formula, case, method, energy of the doublet relative to the quartet [kJ/mol]
gaseous Co(Me-amd)2, "Me-amd: N,N'-dimethylacetamidinate", PBE0-D3(BJ)//ωB97X-D3(BJ), 30.6